{"formula": "Ti3N", "sg": "P6_322", "case": "neutral Ti self-interstitial (Ti_i), supercell size: 24 atoms, chemical potential limit: N-rich", "xc": "hybrid DFT (HSE06)", "remark": "doubtful: it includes the strain energy of another functional's geometry", "ΔEf [eV]": 5.5}
{"formula": "Au6Sn3Bi", "sg": "Cmc2_1", "case": "(100) slab, d_slab = 9.3 Å", "xc": "hybrid DFT (HSE06)", "remark": "doubtful: it includes the strain energy of another functional's geometry", "specific surface energy [J/m^2]": 0.4}
{"formula": "NbPd6Cu", "sg": "P4/mmm", "case": "neutral vacancy on the Nb sublattice (V_Nb), supercell size: 32 atoms", "xc": "hybrid DFT (HSE06)", "electronic DOS in a window of about ±0.4 eV centered on the Fermi energy [states/eV per atom]": 0.662}
{"formula": "Ga2TeSe", "sg": "C2/m", "xc": "DFT (LDA)", "remark": "doubtful: it includes the strain energy of another functional's geometry", "ΔHf [eV/atom]": -0.4}
{"formula": "Ag7Cu", "sg": "Cmmm", "case": "(100) slab, d_slab = 15.5 Å", "xc": "hybrid DFT (HSE06)", "theoretical electronic band gap [eV]": 0.0}
{"formula": "Ti2RhPtCu2Al2", "sg": "P-4m2", "case": "Ag substituting for Pt, 1 in 4", "xc": "DFT (PBEsol)", "electronic DOS in a window of about ±0.4 eV centered on the Fermi energy [states/eV per atom]": 0.535}
{"formula": "SrAu2SiSe4", "sg": "I222", "xc": "HISS", "theoretical min. direct gap [eV]": 2.295, "hole conductivity effective mass (directional harmonic mean) [m₀]": 0.460}
{"formula": "La2Ir4Sn3Ge", "sg": "P-4m2", "case": "neutral Sn antisite on the Ir site (Sn_Ir) (site 1 of 3), supercell size: 30 atoms", "xc": "DFT (r2SCAN)", "electronic DOS in a window of about ±0.4 eV centered on the Fermi energy [states/eV per atom]": 0.536}
{"formula": "Pb4GeTe5", "sg": "R-3m", "case": "(11-20) surface, 8.9 Å film", "xc": "HLE16", "theoretical electronic band gap [eV]": 1.5}
{"formula": "MnFe2Co2Ni7", "sg": "P-4m2", "case": "neutral interstitial C (C_i), supercell size: 48 atoms", "xc": "DFT (PBEsol)", "maximum atomic displacement in the host lattice [Å]": 0.104}
{"formula": "Al2BP3", "sg": "Imm2", "case": "(100) slab, d_slab = 5.4 Å", "xc": "r²SCAN+D3(BJ)", "EA [eV]": 5.1}
{"formula": "Pt5SSe5Te4", "sg": "P3m1", "case": "O substituting for Se (site 4 of 5), 1 in 15", "xc": "rVV10", "electronic DOS in a window of about ±0.4 eV centered on the Fermi energy [states/eV per atom]": 0.356}